{"formula": "NaCl-type SrO", "xc": "r2SCAN", "mean sound velocity (Debye average) [km s⁻¹]": 3.83, "max. P-wave velocity V_P over all directions [km s⁻¹]": 6.05, "speed of the slowest acoustic mode in its slowest direction [km s⁻¹]": 3.33, "longitudinal acoustic impedance of the polycrystalline aggregate [MRayl]": 29.5, "κ_min (Cahill, 300 K) [W m⁻¹ K⁻¹]": 0.94}
{"formula": "Zn2GeS4", "sg": "I-42m", "xc": "r2SCAN", "mean sound velocity (Debye average) [km s⁻¹]": 2.99, "max. P-wave velocity V_P over all directions [km s⁻¹]": 5.25, "speed of the slowest acoustic mode in its slowest direction [km s⁻¹]": 2.02, "longitudinal acoustic impedance of the polycrystalline aggregate [MRayl]": 17.7, "κ_min (Cahill, 300 K) [W m⁻¹ K⁻¹]": 0.69}
{"formula": "AsN9", "sg": "P21/c", "xc": "r2SCAN", "mean sound velocity (Debye average) [km s⁻¹]": 1.73, "max. P-wave velocity V_P over all directions [km s⁻¹]": 3.15, "speed of the slowest acoustic mode in its slowest direction [km s⁻¹]": 1.18, "longitudinal acoustic impedance of the polycrystalline aggregate [MRayl]": 6.0, "κ_min (Cahill, 300 K) [W m⁻¹ K⁻¹]": 0.52}
{"formula": "Mg2GaAsN4", "sg": "Pmn21", "xc": "r2SCAN", "mean sound velocity (Debye average) [km s⁻¹]": 4.82, "max. P-wave velocity V_P over all directions [km s⁻¹]": 8.37, "speed of the slowest acoustic mode in its slowest direction [km s⁻¹]": 3.62, "longitudinal acoustic impedance of the polycrystalline aggregate [MRayl]": 34.3, "κ_min (Cahill, 300 K) [W m⁻¹ K⁻¹]": 1.36}
{"formula": "beta-TaON", "sg": "P21/c", "xc": "r2SCAN", "mean sound velocity (Debye average) [km s⁻¹]": 3.99, "max. P-wave velocity V_P over all directions [km s⁻¹]": 7.22, "speed of the slowest acoustic mode in its slowest direction [km s⁻¹]": 2.92, "longitudinal acoustic impedance of the polycrystalline aggregate [MRayl]": 72.6, "κ_min (Cahill, 300 K) [W m⁻¹ K⁻¹]": 1.29}
{"formula": "In2Se2S", "sg": "P61", "xc": "r2SCAN", "mean sound velocity (Debye average) [km s⁻¹]": 1.85, "max. P-wave velocity V_P over all directions [km s⁻¹]": 3.03, "speed of the slowest acoustic mode in its slowest direction [km s⁻¹]": 1.54, "longitudinal acoustic impedance of the polycrystalline aggregate [MRayl]": 14.6, "κ_min (Cahill, 300 K) [W m⁻¹ K⁻¹]": 0.37}
{"formula": "Ag3F8", "sg": "P21/c", "xc": "r2SCAN+U", "mean sound velocity (Debye average) [km s⁻¹]": 1.69, "max. P-wave velocity V_P over all directions [km s⁻¹]": 3.73, "speed of the slowest acoustic mode in its slowest direction [km s⁻¹]": 1.04, "longitudinal acoustic impedance of the polycrystalline aggregate [MRayl]": 15.4, "κ_min (Cahill, 300 K) [W m⁻¹ K⁻¹]": 0.56}
{"formula": "MgCrO4", "sg": "Cmcm", "xc": "r2SCAN", "mean sound velocity (Debye average) [km s⁻¹]": 4.24, "max. P-wave velocity V_P over all directions [km s⁻¹]": 8.11, "speed of the slowest acoustic mode in its slowest direction [km s⁻¹]": 3.55, "longitudinal acoustic impedance of the polycrystalline aggregate [MRayl]": 20.9, "κ_min (Cahill, 300 K) [W m⁻¹ K⁻¹]": 1.24}
{"formula": "ZrGeO4", "sg": "I41/a", "xc": "r2SCAN", "mean sound velocity (Debye average) [km s⁻¹]": 4.48, "max. P-wave velocity V_P over all directions [km s⁻¹]": 8.54, "speed of the slowest acoustic mode in its slowest direction [km s⁻¹]": 3.63, "longitudinal acoustic impedance of the polycrystalline aggregate [MRayl]": 46.4, "κ_min (Cahill, 300 K) [W m⁻¹ K⁻¹]": 1.39}
{"formula": "Y2O2(O2)", "sg": "C2/m", "xc": "r2SCAN", "mean sound velocity (Debye average) [km s⁻¹]": 3.40, "max. P-wave velocity V_P over all directions [km s⁻¹]": 7.56, "speed of the slowest acoustic mode in its slowest direction [km s⁻¹]": 1.47, "longitudinal acoustic impedance of the polycrystalline aggregate [MRayl]": 33.3, "κ_min (Cahill, 300 K) [W m⁻¹ K⁻¹]": 1.07}
{"formula": "B1 CaS", "xc": "r2SCAN", "mean sound velocity (Debye average) [km s⁻¹]": 4.50, "max. P-wave velocity V_P over all directions [km s⁻¹]": 7.26, "speed of the slowest acoustic mode in its slowest direction [km s⁻¹]": 3.74, "longitudinal acoustic impedance of the polycrystalline aggregate [MRayl]": 17.6, "κ_min (Cahill, 300 K) [W m⁻¹ K⁻¹]": 0.89}
{"formula": "Ca2Ga4Si5O18", "sg": "Cccm", "xc": "r2SCAN", "mean sound velocity (Debye average) [km s⁻¹]": 4.21, "max. P-wave velocity V_P over all directions [km s⁻¹]": 8.36, "speed of the slowest acoustic mode in its slowest direction [km s⁻¹]": 3.33, "longitudinal acoustic impedance of the polycrystalline aggregate [MRayl]": 22.9, "κ_min (Cahill, 300 K) [W m⁻¹ K⁻¹]": 1.12}
{"formula": "Te2O5", "sg": "P21", "xc": "r2SCAN", "mean sound velocity (Debye average) [km s⁻¹]": 2.90, "max. P-wave velocity V_P over all directions [km s⁻¹]": 6.45, "speed of the slowest acoustic mode in its slowest direction [km s⁻¹]": 1.80, "longitudinal acoustic impedance of the polycrystalline aggregate [MRayl]": 25.0, "κ_min (Cahill, 300 K) [W m⁻¹ K⁻¹]": 0.88}
{"formula": "MgAl2O4 spinel", "sg": "Fd-3m", "xc": "r2SCAN+rVV10", "mean sound velocity (Debye average) [km s⁻¹]": 5.97, "max. P-wave velocity V_P over all directions [km s⁻¹]": 10.66, "speed of the slowest acoustic mode in its slowest direction [km s⁻¹]": 4.13, "longitudinal acoustic impedance of the polycrystalline aggregate [MRayl]": 35.2, "κ_min (Cahill, 300 K) [W m⁻¹ K⁻¹]": 1.66}
{"formula": "MgTiN2", "sg": "P2/c", "xc": "r2SCAN", "mean sound velocity (Debye average) [km s⁻¹]": 6.81, "max. P-wave velocity V_P over all directions [km s⁻¹]": 10.59, "speed of the slowest acoustic mode in its slowest direction [km s⁻¹]": 5.37, "longitudinal acoustic impedance of the polycrystalline aggregate [MRayl]": 42.1, "κ_min (Cahill, 300 K) [W m⁻¹ K⁻¹]": 1.70}
{"formula": "Gd2Hf2O7", "sg": "Fd-3m", "xc": "r2SCAN", "mean sound velocity (Debye average) [km s⁻¹]": 3.75, "max. P-wave velocity V_P over all directions [km s⁻¹]": 6.01, "speed of the slowest acoustic mode in its slowest direction [km s⁻¹]": 3.34, "longitudinal acoustic impedance of the polycrystalline aggregate [MRayl]": 53.1, "κ_min (Cahill, 300 K) [W m⁻¹ K⁻¹]": 1.08}
{"formula": "LiLaF4", "sg": "I41/a", "xc": "r2SCAN", "mean sound velocity (Debye average) [km s⁻¹]": 2.67, "max. P-wave velocity V_P over all directions [km s⁻¹]": 5.59, "speed of the slowest acoustic mode in its slowest direction [km s⁻¹]": 1.62, "longitudinal acoustic impedance of the polycrystalline aggregate [MRayl]": 22.0, "κ_min (Cahill, 300 K) [W m⁻¹ K⁻¹]": 0.85}
{"formula": "Zn2GeSiN4", "sg": "Pmn21", "xc": "r2SCAN", "mean sound velocity (Debye average) [km s⁻¹]": 4.96, "max. P-wave velocity V_P over all directions [km s⁻¹]": 8.77, "speed of the slowest acoustic mode in its slowest direction [km s⁻¹]": 4.07, "longitudinal acoustic impedance of the polycrystalline aggregate [MRayl]": 44.0, "κ_min (Cahill, 300 K) [W m⁻¹ K⁻¹]": 1.44}
{"formula": "Zn2SeS", "sg": "P3m1", "xc": "r2SCAN+rVV10", "mean sound velocity (Debye average) [km s⁻¹]": 2.85, "max. P-wave velocity V_P over all directions [km s⁻¹]": 5.44, "speed of the slowest acoustic mode in its slowest direction [km s⁻¹]": 2.33, "longitudinal acoustic impedance of the polycrystalline aggregate [MRayl]": 23.6, "κ_min (Cahill, 300 K) [W m⁻¹ K⁻¹]": 0.68}
{"formula": "HfV2O6", "sg": "C2/m", "xc": "r2SCAN+U", "mean sound velocity (Debye average) [km s⁻¹]": 2.89, "max. P-wave velocity V_P over all directions [km s⁻¹]": 7.38, "speed of the slowest acoustic mode in its slowest direction [km s⁻¹]": 1.77, "longitudinal acoustic impedance of the polycrystalline aggregate [MRayl]": 25.9, "κ_min (Cahill, 300 K) [W m⁻¹ K⁻¹]": 0.94}